| Formula | Symmetry | System | Functional | Electron work function [eV] |
|---|---|---|---|---|
| Eu$_{11}$Zn$_{6}$Sb$_{12}$ (201) surface | C2/m, no. 12 | - | r²SCAN+rVV10 | 4.05 |
| La$_{5}$Sb$_{4}$S (10$\bar{1}$7) surface | R$\bar{3}$m, no. 166 | - | r²SCAN+rVV10 | 3.40 |
| Pd15PtBi4 | P4/mmm | (115) surface | DFT-r2SCAN | 4.65 |
| ZrRh3B | Pm-3m | (210) surface | r²SCAN+rVV10 | 4.11 |
| LaNd2Co | Pnma | (031) surface | DFT-r2SCAN | 2.97 |
| Ca8La | I4/mmm | (411) surface | DFT-r2SCAN | 2.91 |
| CaGa$_{5}$ (11$\bar{2}$1) surface | P6/mmm, no. 191 | - | DFT (LDA) | 4.22 |
| Ni$_{3}$PtGe$_{4}$ (210) surface | P2$_{1}$/m, no. 11 | nonmagnetic calculation | DFT-r2SCAN | 4.97 |
| Ta$_{3}$SnC (011) surface | Cmcm, no. 63 | - | DFT-r2SCAN | 3.97 |
| Ti$_{2}$Rh$_{3}$Cu (10$\bar{1}$2) surface | P$\bar{3}$m1, no. 164 | - | DFT-r2SCAN | 4.11 |
| Ni$_{3}$PtSi$_{4}$ (011) surface | P2$_{1}$/m, no. 11 | nonmagnetic calculation | DFT-r2SCAN | 4.76 |
| Mg$_{2}$Al$_{7}$ (11$\bar{3}$) surface | C2/m, no. 12 | - | DFT-r2SCAN | 3.89 |
| Dy$_{2}$Ir$_{2}$Zn (011) surface | Immm, no. 71 | - | DFT-r2SCAN | 3.87 |
| Hf3Ge | P42/n | (201) surface | r²SCAN+rVV10 | 3.73 |
| Ti$_{2}$Mo$_{3}$Si$_{3}$ (112) surface | I4/m, no. 87 | - | DFT-r2SCAN | 3.85 |
| WNiSi | Pnma | (210) surface, no spin | DFT-r2SCAN | 4.93 |